Simulation summary

[r2SCAN meta-GGA] amorphous InGaZnO4, In atom (neighbours O at 2.16, 2.17, 2.19, 2.20, 2.29 and 2.33 Å; nearest metal Zn at 3.04 Å; 5.35 Å from the defect) at an O vacancy (charge +1; the missing O was bonded to 2 In and 1 Zn; nearest metals In at 1.9 Å, In at 1.9 Å, Zn at 2.9 Å, Zn at 3.4 Å and Ga at 3.6 Å) (remark: not checked against measurements; a learned potential made the glass; this method's Ga and In couplings were 30 to 70% too small in two measured radicals; the isotropic part lacks core polarization; this form is never the stable one in HSE06): isotropic hyperfine constant A_iso of ¹¹⁵In = 18.4 MHz, A_min(¹¹⁵In) (hyperfine principal value of smallest magnitude) = 17.4 MHz, intermediate-magnitude principal value of the ¹¹⁵In hyperfine tensor = 17.6 MHz, principal value of A(¹¹⁵In) with the largest magnitude = 20.2 MHz